Calculations on a chlorine-on-oxygen substitution paired with a strontium-on-zirconium substitution in monoclinic zirconium dioxide (P21/c) (charge -2, spin 1/2, on the O site with 3 Zr at a mean 2.09 Å, about C1 symmetry, nucleus: Zr with 7 O at 2.06 to 2.30 Å, 3.09 Å from the atom with the most spin) with PBEsol on HSE06 geometries (remark: hardly checked against measurements for such a metal; the orbital term is left out, and may be large; the isotropic part lacks core polarization) yield a b(⁹¹Zr) (axial hf coupling, A∥ = a + 2b) of -7.38 MHz. Calculations on Mn on Hf's site in HfZrO4 (Pc) (polar orthorhombic phase, Hf and Zr in alternate (001) planes, charge +1, spin 2, about C1 symmetry, nucleus: Zr with 7 O at 2.02 to 2.33 Å, 3.28 Å from the atom with the most spin) with DD-PBE0 on HSE06 geometries (remark: hardly checked against measurements for such a metal; a state with opposed spins is lower; the ground state is unsure; the isotropic part lacks core polarization) yield a b(⁹¹Zr) (axial hf coupling, A∥ = a + 2b) of -0.43 MHz.